With r²SCAN+rVV10, we obtain for AgIn2SbTe2 [I-4m2] a V/N of 33.9 Å³ per atom.

With r²SCAN+U, we obtain for NiMn(CO3)2 [R-3] a theoretical minimum direct band gap of 3.35 eV.

Calculations on LaBO3 (lanthanum borate) [Pnma] (temperature: 300, grain: 20) with Boltzmann equation in PET-MAD, on a structure that the potential relaxed and DFT didn't yield an orientationally averaged κ_ph at T = 300 K from the BTE with MLIP force constants of 3.36 W m⁻¹ K⁻¹, a phonon thermal conductivity in the direction of highest conductivity at 300 K from Boltzmann transport calculations with an ML potential of 3.64 W m⁻¹ K⁻¹, a κ_L along the lowest-κ direction at 300 K (MLIP, BTE) of 3.06 W m⁻¹ K⁻¹, a lattice thermal conductivity anisotropy ratio κ_max/κ_min at 300 K (BTE, machine-learned potential) of 1.19, a MLIP-BTE average κ_lat at 300 K with no isotope scattering of 3.57 W m⁻¹ K⁻¹ and a mode-averaged relative phonon linewidth ⟨Γ/ω⟩ (MLFF + BTE, 300 K) of 2.52 %.

With phonons alone in r²SCAN, at 300 K, we obtain for Heusler ScCu2Al (spin-orbit: if heavy) a resistivity due to phonon scattering at 300 K, calculated with the r2SCAN functional and any correction for spin-orbit interaction of 13.41 uOhm cm and an electron MFP at 300 K (r²SCAN, incl. SOC correction if any) of 10.2 nm.